{"compound": "a C vacancy near the interface of SiO2 on the polar faces of 4H-SiC (model 3)", "system": "5.8 Å into the 4H-SiC from interface 2, the C face, (000-1), of 4H-SiC against SiO2, at a site bonded to 4 Si", "method": "HSE06 hybrid DFT", "remark": "one site in one model; this method missed its lab check", "+1/0 CTL referenced to the VBM of amorphous SiO2 [eV]": 4.29, "trap depth below the conduction band of amorphous SiO2, +1/0 transition [eV]": 3.18, "0/-2 CTL referenced to the 4H-SiC VBM [eV]": 2.79, "depth of the 0/-2 charge transition level below the conduction band edge of 4H-SiC [eV]": 0.35, "0/-2 CTL referenced to the VBM of amorphous SiO2 [eV]": 5.51, "trap depth below the conduction band of amorphous SiO2, 0/-2 transition [eV]": 1.96}
{"compound": "O_i near the SiO2/GaN interfaces (polar faces of GaN)", "system": "0.8 Å into the amorphous SiO2 from interface 1, the Ga face, (0001), of GaN against SiO2, bonded to 2 Ga + 1 Si at charge +1, bonded to 1 Ga + 1 Si at charge -2", "method": "HSE06 hybrid DFT", "remark": "one site in one model; a metastable level; the defect moves or rebonds away from this site; this method missed its lab check", "-1/-2 CTL referenced to the VBM of amorphous SiO2 [eV]": 2.96, "trap depth below the conduction band of amorphous SiO2, -1/-2 transition [eV]": 4.51}